Simulation summary

compound	symmetry	method	result
CH₂CoO₃	R3̄	r2SCAN+U+rVV10	ab-plane effective electron mass 27 m_e; c-axis electron effective mass 37 m_e
Cu₃PtY₂	Pmm2	r²SCAN	elastic modulus c44 10.9 GPa; elastic modulus c55 25.2 GPa; elastic modulus c66 26.1 GPa